Simulation summary

BaTiSe3 (P63/mmc), r2SCAN structure; PBEsol (remark: without dispersion, so weakly bound layers or chains may lie too far apart); ρλ along the a axis at constant λ 99.0 ×10⁻¹⁶ Ω m²; c-axis ρ₀λ figure of merit in the constant-mean-free-path approximation 29.9 ×10⁻¹⁶ Ω m²; resistivity times electron mean free path (same λ for all states, from the directional mean of the conductivity) 55.9 ×10⁻¹⁶ Ω m²
gamma-CuTi (P4/nmm), r2SCAN structure; PBEsol; ρλ along the a axis at constant λ 9.60 ×10⁻¹⁶ Ω m²; c-axis ρ₀λ figure of merit in the constant-mean-free-path approximation 14.2 ×10⁻¹⁶ Ω m²; resistivity times electron mean free path (same λ for all states, from the directional mean of the conductivity) 10.8 ×10⁻¹⁶ Ω m²
LaNiSn₂ (Cmcm), r2SCAN structure, axes a < c < b; LAK; ρλ along the a axis at constant λ 16.6 ×10⁻¹⁶ Ω m²; ρ₀λ product along b (constant mean free path approximation) 23.8 ×10⁻¹⁶ Ω m²; c-axis ρ₀λ figure of merit in the constant-mean-free-path approximation 15.6 ×10⁻¹⁶ Ω m²; resistivity times electron mean free path (same λ for all states, from the directional mean of the conductivity) 18.0 ×10⁻¹⁶ Ω m²
In₄Rh₂Zr₅ (Pbam), r2SCAN structure, axes c < a < b; r²SCAN + SOC; ρλ along the a axis at constant λ 88.2 ×10⁻¹⁶ Ω m²; ρ₀λ product along b (constant mean free path approximation) 183 ×10⁻¹⁶ Ω m²; c-axis ρ₀λ figure of merit in the constant-mean-free-path approximation 14.9 ×10⁻¹⁶ Ω m²; resistivity times electron mean free path (same λ for all states, from the directional mean of the conductivity) 35.8 ×10⁻¹⁶ Ω m²